## TiZrGeSe6 (R3)
DFT-r2SCAN results
remark: doubtful: it includes the strain energy of another functional's geometry
heat of formation: -0.94 eV/atom

## CdMg2BeTe4 (#111)
DFT-r2SCAN results
heat of formation: -0.75 eV/atom

## TiAs2O6Cl2 (#147)
SCAN+rVV10 results
heat of formation: -1.78 eV/atom

## ordered Mg0.5Zn0.5Te (#122)
SCAN results
remark: doubtful: it includes the strain energy of another functional's geometry
heat of formation: -0.72 eV/atom

## Rb2P5N (Fmmm)
DFT (LDA) results
heat of formation: 0.04 eV/atom

## AuPtLa2 (#160)
DFT-PBEsol results
heat of formation: -0.86 eV/atom

## HgP2 (Pna21)
r2SCAN+D4 results
remark: doubtful: it includes the strain energy of another functional's geometry
heat of formation: 0.00 eV/atom

## Al3Sb2As (#8)
DFT-PBEsol results
heat of formation: -0.20 eV/atom

## Bi2OS2 (#12)
rVV10 results
heat of formation: -0.76 eV/atom

## Pt2NiNb (#59)
DFT-r2SCAN results
heat of formation: -0.65 eV/atom

## WSrCd2O6 (#12)
r2SCAN+D3(BJ) results
heat of formation: -2.10 eV/atom

## Mg2Ba3As4 (#12)
r2SCAN+SOC results
heat of formation: -1.21 eV/atom

## LuInSi2O7 (C2)
DFT-PBEsol results
heat of formation: -2.82 eV/atom

## scheelite WSrO4 (#88)
DFT (LDA) results
heat of formation: -3.08 eV/atom
measured: formation enthalpy -1639.7 kJ/mol (tetragonal, 298 K)

## In2Pd3 (#164)
r2SCAN+SOC results
heat of formation: -0.43 eV/atom

## Sc2Sr2Si2PN5 (#1)
DFT-PBEsol results
heat of formation: -1.29 eV/atom